First-principles data

We ran r2SCAN+rVV10 with HSE06 band edges on a Zr(0001)/Zn$_{2}$SiO$_{4}$(21-31) Schottky contact (remark: this method failed a lab check: a barrier's change between two metals on one substrate) and found that its n-type Schottky barrier is 0.579 eV and its p-type Schottky barrier is 4.27 eV.
When Sn(100)/scheelite-type LiYF$_{4}$(112) is calculated with r2SCAN+rVV10 with HSE06 band edges, the n-type Schottky barrier is 4.04 eV.